DFT results

Pt12Sn3Bi (P4/mmm) by r2SCAN => atomic volume 16.6 Å³/atom
SrLa2Cu2O6 (I4/mmm) by r2SCAN => atomic volume 13.3 Å³/atom
intermetallic Nb14ZnSn (#123) by r2SCAN => atomic volume 18.1 Å³/atom
intermetallic La2Mg4RhAg (#38) by r2SCAN => atomic volume 24.3 Å³/atom
sodium nickel protactinium sulfide Na2Ni2PaS4 (#12) by r2SCAN => atomic volume 19.0 Å³/atom
intermetallic Sc3MgIr4 (#166) by r2SCAN => atomic volume 16.1 Å³/atom
CCaGeRu2 (#63) by r2SCAN => atomic volume 15.7 Å³/atom
ClK4NpO10S2 (#13) by r2SCAN+U => atomic volume 17.7 Å³/atom